First-principles data

crystal	case	method	remark	Eth (thermochemical, 0 K) [eV]
gas-phase dissociative ionization e⁻ + 1,4-C6H4F2 → C6H4F⁺ (SMILES Fc1cc[c]cc1) + F + 2 e⁻	parent molecule: 1,4-difluorobenzene	B2GP-PLYP-D3(BJ)//ωB97X-D3(BJ)	this method's mean absolute error is over its lab check's limit	13.92
gas-phase dissociative attachment (e + WCl(NH2) → NH2⁻ + WCl)	-	PBE0-D3(BJ)//ωB97X-D3(BJ)	not checked against measurements; a ground state's spin is unsure	3.58
electron-induced loss of a singly charged hydrogen cation from gas-phase RuH2(CO)3 leaving neutral RuH(CO)3 and 2 free electrons	-	PBE0-D3(BJ)//ωB97X-D3(BJ)	not checked against measurements	16.43
Cl⁻ formation from gaseous BCl(NH3) by electron-induced ion-pair dissociation, leaving B(NH3)⁺	-	PBE0-D3(BJ)//ωB97X-D3(BJ)	not checked against measurements	7.45
dissociative electron ionisation of an isolated SiH3OO molecule into O2⁺, neutral SiH3 and 2 outgoing electrons	parent molecule: silylperoxyl radical	CCSD(T)//ωB97X-D3(BJ)	not checked against measurements	14.13
gas-phase electron-impact dissociative ionization e + PH2I → PH2⁺ + I + 2e	-	B2GP-PLYP-D3(BJ)//ωB97X-D3(BJ)	not checked against measurements	11.87
reaction CHF2CHF2(g) + e⁻ → CHF2⁺(g) + CHF2(g) + 2e⁻	parent molecule: 1,1,2,2-tetrafluoroethane	PBE0-D3(BJ)//ωB97X-D3(BJ)	-	12.57
gas-phase dissociative ionization e⁻ + PMe → P⁺ + CH3 + 2 e⁻	-	CCSD(T)//ωB97X-D3(BJ)	not checked against measurements	13.10
the gas-phase dissociative ionization e⁻ + nPrCOOH → CH3CH2CHC(O)OH + H⁺ + 2 e⁻	parent molecule: butyric acid	ωB97M-V//ωB97X-D3(BJ)	-	17.40
gas-phase dissociative electron attachment e⁻ + Ru(NMe2)3 → Ru(NMe2)2⁻ + NMe2	-	B2GP-PLYP-D3(BJ)//ωB97X-D3(BJ)	not checked against measurements; a ground state's spin is unsure	2.33
O⁻ formation from gaseous FeOBr2 by electron-induced ion-pair dissociation, leaving FeBr2⁺	-	PBE0-D3(BJ)//ωB97X-D3(BJ)	not checked against measurements	10.50
gas-phase dissociative ionization e⁻ + tBu-dad → (CH3)3CNCHCHNC(CH2)(CH3)2⁺ (rearranged) + H + 2 e⁻	parent molecule: 1,4-di-tert-butyl-1,4-diazabutadiene	PBE0-D3(BJ)//ωB97X-D3(BJ)	-	8.68
H⁻ formation from gaseous BH2(NH3) by electron-induced ion-pair dissociation, leaving BH(NH3)⁺	-	ωB97M-V//ωB97X-D3(BJ)	not checked against measurements	9.56
reaction ZnCl(OCH2CF3)(g) + e⁻ → Zn(OCH2CF3)⁻(g) + Cl(g)	-	PBE0-D3(BJ)//ωB97X-D3(BJ)	not checked against measurements	2.36
gas-phase electron-impact dissociative ionization e + LaOBr → LaO⁺ + Br + 2e	-	ωB97M-V//ωB97X-D3(BJ)	not checked against measurements	9.44
gas-phase dissociative electron attachment e⁻ + SiMe3(NC4H8) → SiMe2(NC4H8)⁻ + CH3	ligand: pyrrolidino	B2GP-PLYP-D3(BJ)//ωB97X-D3(BJ)	not checked against measurements	3.01